Computed values

When CaYbI4 (P2/m) is calculated with r2SCAN+rVV10, the average electron effective mass is 0.60 m_e.

When Ta3Nb4Mo2 (C2/m) is calculated with r2SCAN, the interband part of Im ε(ω) at a photon energy of 3 eV is 19 and the interband part of Im ε(ω) at a photon energy of 5 eV is 21.

We ran r2SCAN on monoclinic Sc₄Fe₂In₅ (P2/m) and found that its shortest Fe–Fe bond length is 2.31 Å, its shortest Sc–Fe distance is 2.71 Å, its shortest Fe–In distance is 2.86 Å and its shortest In–In bond length is 3.00 Å.

We ran r2SCAN on Li4Ba2SrP4 (Immm) and found that its occupation n_5p per Ba atom is 6.0, its VBM-referenced center of mass of the occupied Ba 5p partial DOS is -13.10 eV, its occupation n_3p per P atom is 4.7 and its VBM-referenced center of mass of the occupied P 3p partial DOS is -1.77 eV.

When cubic AuCr₂Te₄ (Fd3̄m) is calculated with r2SCAN+rVV10, the bulk modulus K is 66 GPa.

We ran r2SCAN on monoclinic MgCu₃Al₉ (C2/m) and found that its average Bader charge of Mg is 1.57 e, its average Bader charge of Cu is -1.50 e and its average Bader charge of Al is 0.33 e.

When K5Mo4O14F (C2/c) is calculated with r2SCAN, the E above hull is 2 meV per atom, the cohesive energy Ec is 5.12 eV per atom and the density ρ is 3.43 g cm⁻³.

We ran r2SCAN on tetragonal Sr₂Au₄In₂Ga (I4/mmm) and found that its ρλ along the worst axis is 15.7 ×10⁻¹⁶ Ω m².

We ran r2SCAN on tetragonal Cu₂FeInS₄ (I4̄2m) and found that its average electron effective mass is 2.80 m_e.

When monoclinic AgPd₂F₅ (C2/m) is calculated with r2SCAN, the occupation n_4d per Ag atom is 9.9, the VBM-referenced center of mass of the occupied Ag 4d partial DOS is -2.29 eV, the occupation n_4d per Pd atom is 8.4, the VBM-referenced center of mass of the occupied Pd 4d partial DOS is -2.65 eV, the occupation n_2p per F atom is 5.6 and the VBM-referenced center of mass of the occupied F 2p partial DOS is -5.27 eV.

We ran r2SCAN on tetragonal YPdGa₂Al (I4̄m2) and found that its occupation n_4d per Y atom is 2.0, its EF-referenced center of mass of the occupied Y 4d partial DOS is -2.15 eV, its occupation n_4d per Pd atom is 9.3, its EF-referenced center of mass of the occupied Pd 4d partial DOS is -3.39 eV, its occupation n_4s per Ga atom is 1.0 and its EF-referenced center of mass of the occupied Ga 4s partial DOS is -7.23 eV.

When orthorhombic Tl₃WO₇ (Cmcm) is calculated with HSE06, the theoretical band-gap energy (incl. SOC) is 0.00 eV.

When rhombohedral ordered Na₀.₅Li₀.₅H (R3̄m) is calculated with r2SCAN, the principal EFG component Vzz at the Na site is -0.66 ×10²¹ V/m², the ηQ(Na) is 0.00, the modulus of the sodium nuclear quadrupole coupling e²Qq/h is 1.66 MHz, the highest ν_NQR(Na) is 0.830 MHz, the principal EFG component Vzz at the Li site is 0.076 ×10²¹ V/m² and the ηQ(Li) is 0.00.

We ran r2SCAN+U on Sr3CrSbO7 (I4mm) and found that its average atomic basin volume of strontium from Bader analysis is 16.5 Å³, its average atomic basin volume of chromium from Bader analysis is 7.6 Å³, its average atomic basin volume of antimony from Bader analysis is 8.4 Å³ and its average atomic basin volume of oxygen from Bader analysis is 13.7 Å³.

We ran r2SCAN on tetragonal HfZrMoAu (P4mm) and found that its formation enthalpy is -0.37 eV per atom.

When trigonal Ti₂Nb₃Mo₄ (P3̄m1) is calculated with r2SCAN, the bulk modulus K is 193 GPa.

When trigonal La₁₄Co₃Au₆ (P3m1) is calculated with r2SCAN, the density of states at the Fermi level is 1.02 per eV per atom.

When RbUPuO6 (C2/m) is calculated with r2SCAN, the hole effective mass along b is 3.5 m_e, the effective mass of holes at 6° to the a-axis is 5.7 m_e and the effective hole mass along a direction tilted 6° from the normal to the a–b plane is 14 m_e.

We ran r2SCAN+U shifted to the HSE06 gap on trigonal FePtGaO₆ (P3̄1c) and found that its refractive index in the long-wavelength limit is 5.58, its high-frequency dielectric constant ε∞ is 31.1, its n(589 nm) is 0.91, its Δn(λ → ∞) is 1.112, its birefringence at 589 nm is 0.060 and its direct-transition absorption onset at α = 1 × 10⁴ cm⁻¹ is 0.61 eV.

When monoclinic Sc₄Pd₃Au₂ (C2/m) is calculated with r2SCAN, the shortest Sc–Pd distance is 2.63 Å and the shortest Sc–Au distance is 2.79 Å.

When CaBePH (P3m1) is calculated with r2SCAN, the atomic volume is 13.6 Å³/atom.

We ran r2SCAN on orthorhombic Ti₁₃Bi₃ (Amm2) and found that its magnetization is 0.17 T and its spin polarization P at the Fermi energy is 34 %.

We ran r2SCAN on orthorhombic Zr₂Rh₅Sb (Pbam) and found that its atomic volume is 16.0 Å³/atom.

We ran r2SCAN on orthorhombic Ir₂Al₅ (Cccm) and found that its reflectivity (450 nm) is 45 %, its reflectivity (550 nm) is 47 %, its reflectivity (633 nm) is 46 % and its reflectivity (650 nm) is 46 %.